Simulation summary

Calculations on the reaction of Si(OH)3-NH2 (SiN cluster model) with liquid water to break the Si-N bond (microsolvated by 6 additional waters, in pure water, associative channel) with B3LYP-D4/C-PCM (remark: this method missed its lab check; ωB97M-V's Si-N barriers are far below those from measured etch rates) yield a ΔG at 25 °C from the lower to the upper of the two points defining the ωB97M-V barrier of 45.3 kJ mol⁻¹.
Calculations on the reaction SiH2(OH)-SiH(SiH3)2 + H2O (Si-Si cleavage, aqueous, Si cluster model) (3 additional explicit water molecules, pure water, direct pathway without an adduct) with B3LYP-D4/C-PCM (remark: this method missed its lab check) yield a ΔG at 25 °C from the lower to the upper of the two points defining the ωB97M-V barrier of 98.7 kJ mol⁻¹.
Calculations on the aqueous cleavage of the Si-O bond of Si(OSiH3)2(SiH3)-OSiH3 (a cluster model of silicon's native oxide) by acid hydrolysis with H3O⁺ (3 added explicit waters, c(etchant) = 1 mol/L, along the associative path) with B3LYP-D4/C-PCM (remark: this method missed its lab check; probably too high, as the hydronium must stay beside the bond) yield a ΔG at 25 °C from the lower to the upper of the two points defining the ωB97M-V barrier of 100.7 kJ mol⁻¹.
Calculations on HCl-mediated V–O bond scission in the V2O5 model cluster VO(OH)2-OVO(OH)2 in water (3 extra explicit H2O, [preassociated etchant] = 1 M, via initial coordination of the entering group to the metal) with B3LYP-D4/C-PCM (remark: this method missed its lab check; the metal has fewer neighbors than in many solids, so may react far more easily than its film; the metal may hold too few waters; ωB97M-V's barriers on metals are below measured ones; forms with a further bridge, which can be much lower, were left out) yield a ΔG at 25 °C from the lower to the upper of the two points defining the ωB97M-V barrier of 56.0 kJ mol⁻¹.
Calculations on aqueous-phase Ge–H bond breaking by the HF2⁻ ion in GeH(GeH3)2-H (a molecular model of germanium) (1 further explicit water, etchant at 1 mol/L, direct path with no adduct) with B3LYP-D4/C-PCM (remark: this method missed its lab check; with so few waters the separated reactants lie too high, so the etchant seems too reactive; ωB97M-V's barriers for Ge and SiGe are far above those from measured etch rates) yield a ΔG at 25 °C from the lower to the upper of the two points defining the ωB97M-V barrier of 139.2 kJ mol⁻¹.
With B3LYP-D4/C-PCM, we obtain for the aqueous cleavage of the Si-Si bond of SiH2(OH)-SiH2CH3 (a cluster model of carbon-doped silicon) by HF (3 added explicit waters, c(etchant) = 1 mol/L, along the associative path) (remark: this method missed its lab check) a ΔG at 25 °C from the lower to the upper of the two points defining the ωB97M-V barrier of 123.2 kJ mol⁻¹.
With B3LYP-D4/C-PCM, we obtain for Si-H scission by OH⁻ (aq., Si(GeH3)(OH)2-H cluster for SiGe) (3 added explicit waters, c(etchant) = 1 mol/L, along the associative path) (remark: this method missed its lab check) a ΔG at 25 °C from the lower to the upper of the two points defining the ωB97M-V barrier of 61.2 kJ mol⁻¹.
Calculations on Si–Si bond cleavage in the silicon cluster model SiH3-SiH3 by HCl in water (3 additional explicit water molecules, 1 M preassociated etchant, direct pathway without adduct formation) with B3LYP-D4/C-PCM (remark: this method missed its lab check) yield a ΔG at 25 °C from the lower to the upper of the two points defining the ωB97M-V barrier of 146.5 kJ mol⁻¹.
With B3LYP-D4/C-PCM, we obtain for the aqueous cleavage of the Sn-O bond of Sn(OH)3-OIn(OH)2(H2O) (a cluster model of an oxide of In, Ga, Zn or Sn, such as IGZO or ITO) by water (hydrolyzed in pure water, 3 more waters included explicitly) (remark: this method missed its lab check; the metal has fewer neighbors than in many solids, so may react far more easily than its film; the metal may hold too few waters; ωB97M-V's barriers on metals are below measured ones; forms with a further bridge, which can be much lower, were left out) a ΔG at 25 °C from the lower to the upper of the two points defining the ωB97M-V barrier of 47.7 kJ mol⁻¹.
Calculations on NH4⁺-assisted Ti–O cleavage by aqueous HF2⁻ in the Ti(OH)3-OTi(OH)3 model of TiO2 (3 extra explicit H2O, [preassociated etchant] = 1 M, via initial coordination of the entering group to the metal) with B3LYP-D4/C-PCM (remark: this method missed its lab check; the metal has fewer neighbors than in many solids, so may react far more easily than its film; the metal may hold too few waters; ωB97M-V's barriers on metals are below measured ones; forms with a further bridge, which can be much lower, were left out) yield a ΔG at 25 °C from the lower to the upper of the two points defining the ωB97M-V barrier of 60.7 kJ mol⁻¹.
With B3LYP-D4/C-PCM, we obtain for the aqueous oxidation of the Si-H bond of Si(NH2)3-H (a cluster model of hydrogen-rich nitride or polysilazane) by H2O2 (stepwise oxidative pathway, 1 M etchant, 3 added explicit waters) (remark: this method missed its lab check; probably overstates the barrier, as another protonated group would leave first) a ΔG at 25 °C from the lower to the upper of the two points defining the ωB97M-V barrier of 62.5 kJ mol⁻¹.
Calculations on the oxidative attack of peracetic acid on the Ge–Si bond of Ge(OH)2F–SiH3 (a cluster mimicking SiGe) in aqueous medium (stepwise oxidative pathway, 1 M etchant, 3 added explicit waters) with B3LYP-D4/C-PCM (remark: this method missed its lab check; a lower path may exist; ωB97M-V's barriers for Ge and SiGe are far above those from measured etch rates) yield a ΔG at 25 °C from the lower to the upper of the two points defining the ωB97M-V barrier of 64.0 kJ mol⁻¹.
Calculations on the breaking of the Ge-O bond of Ge(OH)3-OH with HF as the aqueous etchant (3 added explicit waters, c(etchant) = 1 mol/L, along the associative path) with B3LYP-D4/C-PCM (remark: this method missed its lab check) yield a ΔG at 25 °C from the lower to the upper of the two points defining the ωB97M-V barrier of 37.8 kJ mol⁻¹.
Calculations on the Si-O hydrolysis step in acidic wet etching of SiO2 (modeled by the Si(OH)3-OSiH3 cluster) with aqueous H3O⁺ (3 added explicit waters, c(etchant) = 1 mol/L, along the associative path) with B3LYP-D4/C-PCM (remark: this method missed its lab check; probably too high, as the hydronium must stay beside the bond) yield a ΔG at 25 °C from the lower to the upper of the two points defining the ωB97M-V barrier of 94.7 kJ mol⁻¹.
Calculations on aqueous-phase Ge–H bond breaking by the HF2⁻ ion in GeH2(GeH3)-H (a molecular model of germanium) (3 additional explicit water molecules, 1 M etchant, direct pathway without adduct formation) with B3LYP-D4/C-PCM (remark: this method missed its lab check; ωB97M-V's barriers for Ge and SiGe are far above those from measured etch rates) yield a ΔG at 25 °C from the lower to the upper of the two points defining the ωB97M-V barrier of 134.6 kJ mol⁻¹.
Calculations on the attack of HCl(aq) that breaks the Si–N bond of Si(NH2)3-NH2 (a cluster representing silicon nitride) (3 additional explicit water molecules, 1 M preassociated etchant, direct pathway without adduct formation) with B3LYP-D4/C-PCM (remark: this method missed its lab check; a lower path may exist; ωB97M-V's Si-N barriers are far below those from measured etch rates) yield a ΔG at 25 °C from the lower to the upper of the two points defining the ωB97M-V barrier of 64.4 kJ mol⁻¹.